Computed values

low-density amorphous InGaZnO<sub>4</sub> (5.24 g/cm³), O atom (bonded to 1 In and 2 Ga; 3.92 Å from the defect) at interstitial H (charge +1; as a hydroxyl; nearest metals Ga at 2.4 Å, Ga at 2.5 Å, Zn at 2.9 Å, Zn at 3.1 Å and Ga at 3.2 Å)
functional: r2SCAN
remark: such values missed their lab check; a learned potential made the glass
NQCC C_Q for ¹⁷O: 4.82 MHz
η<sub>Q</sub>: 0.51